We ran r2SCAN+rVV10 on AgHgZn (space group I4mm) and found that its computed VBM–CBM gap is 0.00 eV.

When tetragonal AgInGeTe4 (space group I-4) is calculated with HSE06, the computed VBM–CBM gap is 1.59 eV.

We ran HSE06 on ZnTaWN3 (space group P63mc) (remark: without spin-orbit coupling) and found that its computed VBM–CBM gap is 0.00 eV.

When SnBi2Sb2 (space group R-3m) is calculated with r2SCAN+rVV10, the computed VBM–CBM gap is 0.00 eV.

We ran r2SCAN+rVV10 on tetragonal Cd2ZnBeS4 (space group I-4) and found that its computed VBM–CBM gap is 2.48 eV.

When cubic ScIrTe (space group F-43m) is calculated with HSE06, the computed VBM–CBM gap is 0.20 eV.

We ran r2SCANh on Ba2Ti2NF9 (space group P2) and found that its computed VBM–CBM gap is 4.48 eV.

When As2Te2Se (amorphous) is measured, the optical gap is 1.2 eV (absorption gap extrapolated to 0 K). We ran r2SCAN+rVV10 on monoclinic As2Te2Se (space group P2_1/c) and found that its computed VBM–CBM gap is 0.77 eV.

We ran HSE06 on monoclinic Y2Sc2Te3Se2S2 (space group P2/m) and found that its computed VBM–CBM gap is 0.57 eV.

Measurements on TiOsP (P-62m) find a band gap of 0 eV (C22 (Fe2P type), a metal, no gap). When hexagonal TiOsP (space group P-62m) is calculated with r2SCAN+rVV10, the computed VBM–CBM gap is 0.00 eV.

As measured, MgWO4 (P2/c) has a band gap of 4.06 eV (wolframite, direct, optical absorption). We ran r2SCANh on monoclinic MgWO4 and found that its computed VBM–CBM gap is 4.70 eV.

When orthorhombic TcIrSi3 (space group Pbcn) is calculated with HSE06, the computed VBM–CBM gap is 1.44 eV.

When monoclinic CuVO2 (space group C2/m) is calculated with r2SCAN+U, the computed VBM–CBM gap is 0.64 eV.

When ZnSiAs2 (chalcopyrite, I-42d) is measured, the band gap is 1.74 eV (298 K, pseudodirect). We ran HSE06 on tetragonal ZnSiAs2 (space group P-42c) and found that its computed VBM–CBM gap is 0.92 eV.

We ran r2SCANh on monoclinic In2AlN3 (space group Cc) and found that its computed VBM–CBM gap is 1.72 eV.

When Mg11Zn(NO3)2(OH)14F8 (space group P1) is calculated with HSE06, the computed VBM–CBM gap is 4.70 eV.